DFT results

Q: What does r2SCAN meta-GGA give for FeCo2Be (Fm-3m, no. 225)?
A: The volumetric mass density is 7.55 g cm⁻³, the E_hull (compound itself excluded from the hull) is 54 meV/atom, the crystal binding energy relative to isolated atoms is 4.63 eV/atom and the electronic DOS g(EF) is 0.63 per eV per atom.

Task: estimate the r2SCAN+rVV10 result for Sm3Sc(HO2)(SeO4)4(OH)3·4H2O (P1, no. 1).
Answer: G 27 GPa and Young's modulus E 70 GPa

Task: estimate the DFT (PBEsol) result for BeAl2O4 (Fd-3m).
Answer: net magnetization 0.0 μB per atom

Task: estimate the r2SCAN+rVV10 result for Li2CaMg2GeTe2 (10-14) (R-3m, no. 166).
Answer: surface energy σ 0.5 J m⁻²

Task: estimate the r2SCAN meta-GGA result for Co5BeGa4 (112) (P4/mmm, no. 123).
Answer: electron work function 4.7 eV

Task: estimate the the study of doping limits (r2SCAN, against HSE06's band edges) result for AlSi23C23N (Pm, no. 6).
Answer: Fermi-level limit for hole doping, measured upward from the top of the valence band 1.06 eV, depth of the n-type pinning level below the bottom of the conduction band 0.70 eV and minimum of the electron and hole doping limits 0.70 eV

Q: What does RPBE give for Ag2Te2S (001) (C2/m, no. 12) (remark: on (001), nearest to Te)?
A: The DFT-RPBE O2 dissociation barrier starting from the gas-phase molecule is 1.05 eV, the DFT-RPBE energy of side-by-side O2 dissociation products is -1.72 eV and the DFT-RPBE transition state energy for dissociative chemisorption of O2 is 1.04 eV.

Q: What does HSE06 hybrid DFT give for BaAgMnAlS4 (I-4, no. 82)?
A: The net magnetization is 0.0 μB per atom.

Task: estimate the HSE06 hybrid DFT result for KLaCuWO6 (P21/m, no. 11).
Answer: site magnetic moment (max.) 0.76 Bohr magnetons, saturation magnetic polarisation Js 0.00 T and energy of the lowest non-ferromagnetic order relative to the ferromagnetic state -5 meV per magnetic atom

Task: estimate the r2SCAN+rVV10, against HSE06's band edges result for the As_Se defect in β-germanium diselenide (P21/c, no. 14).
Answer: energy separation between the deepest defect level and the nearest band edge 1.11 eV, defect donor level below the conduction band edge 1.64 eV, acceptor ionization energy 1.32 eV, classical capture barrier height in the configuration coordinate diagram 1.04 eV and acceptor-related emission peak energy 1.06 eV

Task: estimate the r2SCAN meta-GGA result for Na3CaTi4Si8O24 (011) (P2, no. 3).
Answer: surface energy σ 1.2 J m⁻²

Q: What does r2SCAN+rVV10 give for InAlOTe2 (Cm, no. 8)?
A: The G is 11 GPa and the Young's modulus E is 27 GPa.

Task: estimate the r2SCAN+rVV10 result for Hg2SnS4 (I-4, no. 82).
Answer: calculated E_gap 1.1 eV

Task: estimate the r2SCAN meta-GGA result for Rb2MgZnF6 (P4/mmm).
Answer: K0 80 GPa

Task: estimate the DFT (PBEsol) result for NbCoSi (Pnma, no. 62).
Answer: calculated E_gap 0.0 eV

Task: estimate the DFT (PBEsol) result for CsY3Te4 (R-3m).
Answer: atomic volume 33 Å^3/atom

Task: estimate the r2SCAN meta-GGA result for Al5O3N3 (100) (Pmm2, no. 25) (remark: may be polar).
Answer: surface energy σ 2.2 J m⁻²

Q: What does r2SCAN meta-GGA give for Sc2AuB3 (P-3m1, no. 164)?
A: The net magnetization is 0.0 μB per atom.

Q: What does DFT (PBEsol) give for Pt3Sn2 (Cmcm, no. 63) (compare: mixture)?
A: The PBEsol band gap is 0.00 eV.

Task: estimate the r2SCAN meta-GGA result for the (111) surface of Pb2Pa2O7 (Fd-3m).
Answer: surface energy σ 0.6 J m⁻²

Task: estimate the DFT (PBEsol) result for Ni2CuSi (I4/mmm, no. 139).
Answer: K0 220 GPa

Q: What does r2SCAN meta-GGA give for FePt2Zn (I4/mmm, no. 139)?
A: The site magnetic moment (max.) is 3.44 Bohr magnetons, the saturation magnetic polarisation Js is 0.82 T, the spin polarization ratio at the Fermi energy (absolute value) is 7 % and the energy of the lowest non-ferromagnetic order relative to the ferromagnetic state is 101 meV per magnetic atom.

Task: estimate the r2SCAN meta-GGA result for LiTaWO6 (P-421m).
Answer: calculated E_gap 3.3 eV

Q: What does HSE06 hybrid DFT give for LaV15F48 (R-3)?
A: The volumetric mass density is 3.39 g cm⁻³ and the E_hull (compound itself excluded from the hull) is 19 meV/atom.

Q: What does r2SCAN meta-GGA give for Mg3Zr12O2 (P-3c1)?
A: The calculated E_gap is 0.0 eV.

Task: estimate the r2SCAN meta-GGA result for the (11-20) surface of Zr3Ru3SiP2 (P-62m).
Answer: surface energy σ 2.4 J m⁻²

Task: estimate the DFT (PBEsol) result for LaFe2Si2C (I4/mmm, no. 139).
Answer: heat of formation -0.4 eV/atom

Q: What does HSE06 hybrid DFT give for CdZnGe2As4 (I-4) (no spin)?
A: The heat of formation is -0.2 eV/atom.

Task: estimate the r2SCAN meta-GGA result for CsLaRh4As4 (P4/mmm, no. 123).
Answer: volumetric mass density 7.54 g cm⁻³, crystal binding energy relative to isolated atoms 4.62 eV/atom and electronic DOS g(EF) 0.478 per eV per atom

Q: What does r2SCAN+rVV10 give for FeSbSe (P21/c)?
A: The G is 97 GPa and the Young's modulus E is 230 GPa.

Task: estimate the r2SCAN meta-GGA result for Be2TaN3 (Cmc21, no. 36).
Answer: heat of formation -1.2 eV/atom

Q: What does MS2 give for NaLu6Pt7 (R-3, no. 148)?
A: The heat of formation is -1.1 eV/atom.